DFT results

Ni5CoSi3 in No. 38 | r²SCAN | magnetic moment 0.09 μ_B/atom
beryllium chromite in No. 227 | r²SCAN | magnetic moment 0.00 μ_B/atom
TiSiTe3 in No. 2 | r²SCAN | magnetic moment 0.00 μ_B/atom
Tl4SiO4 in P42/n | r²SCAN | magnetic moment 0.00 μ_B/atom
Nb2TaSe5 in No. 12 | r2SCAN+rVV10 | magnetic moment 0.00 μ_B/atom
Ru2CuO6 in No. 60 | r2SCAN+U | magnetic moment 0.00 μ_B/atom
BiFeInTe4 in P3m1 | r2SCAN+rVV10 | magnetic moment 0.00 μ_B/atom
Al2RuSi in No. 14 | r²SCAN | magnetic moment 0.00 μ_B/atom
TiMgLaN3 in No. 44 | r²SCAN | magnetic moment 0.00 μ_B/atom
Zr3Se5 in No. 4 | r2SCAN+rVV10 | magnetic moment 0.00 μ_B/atom
WS4 in P1 | r2SCAN+rVV10 | magnetic moment 0.00 μ_B/atom
RuTiScO6 in No. 31 | r2SCAN+U | magnetic moment 0.00 μ_B/atom
In2SrBaSe5 in No. 61 | r²SCAN | magnetic moment 0.00 μ_B/atom
Al3NbO6 in P21/c | r²SCAN | magnetic moment 0.00 μ_B/atom
RhScSi in No. 62 | r²SCAN | magnetic moment 0.00 μ_B/atom
Nd2K2Sb2O in No. 139 | GGA-PBEsol (remark: 4f moments left out) | magnetic moment 0.00 μ_B/atom